DFT results

near-interfacial V_O in an amorphous Al$_2$O$_3$/In$_3$GaZn$_2$O$_8$ bilayer, both layers amorphous, d = 0.4 Å from interface 2 into a-Al$_2$O$_3$, first shell 2 Al / 2 Zn
functional: TASK
remark: one site in one model; one charge is only metastable; a lower structure may be missing; the same calculation in HSE06 missed its lab check
trap energy E$_T$ − E$_V$ for the +2/+1 transition, with respect to the a-In$_3$GaZn$_2$O$_8$ valence band: 3.49 eV
trap energy E$_T$ − E$_V$ for the +2/0 transition, with respect to the a-In$_3$GaZn$_2$O$_8$ valence band: 2.53 eV

defect complex of an indium vacancy and an added hydrogen atom near the a-HfO$_2$/a-In$_3$GaZn$_2$O$_8$ heterointerface, depth in a-In$_3$GaZn$_2$O$_8$ = 3.2 Å, relative to interface 1
functional: HSE06
remark: one site in one model; the glass itself may hold the carrier; includes a wider rearrangement of the stack; this method missed its lab check
trap energy E$_T$ − E$_V$ for the +2/+1 transition, with respect to the a-In$_3$GaZn$_2$O$_8$ valence band: 0.71 eV
trap energy E$_T$ − E$_V$ for the +1/0 transition, with respect to the a-In$_3$GaZn$_2$O$_8$ valence band: 0.76 eV